DFT results

Compound  Case  Theory  Remark  Energy (enthalpy) relative to AbBcA BaCcB stacking [meV per unit cell]  vdW gap d_vdW (atomic plane to atomic plane) [Å]
bilayer of α-In2Se3-type In2S3 (fourfold side up) on α-In2Se3-type In2S3 (fourfold side down) in AbBcA AcBbA stacking  under a normal load of 4 GPa, stacking sequence read from the bottom, uppercase = anion  optB86b-vdW  not checked against measurements; a layer's own planes slip at some shifts, so it may keep its form only by symmetry  350.35  3.230